DFT results

r2SCAN+rVV10 run on hydroxylated (-111) surface of monoclinic ZrO2 with 4.5 bridging OH groups per nm², Si atom (bonded to 3 H and N, and to 2 O of the surface) of intact adsorbed trisilylamine, coverage 0.75 × 10¹⁴ cm⁻² finished: minimum Si–H bond length = 1.51 Å, largest bond length d(Si–H) = 1.64 Å, silicon–nitrogen bond length = 1.92 Å, shortest Si–O bond length to the surface = 1.82 Å, max. Si-O bond length (adsorbate-substrate) = 1.87 Å, z − z(top heavy atom of the adsorbate-free surface) = 0.8 Å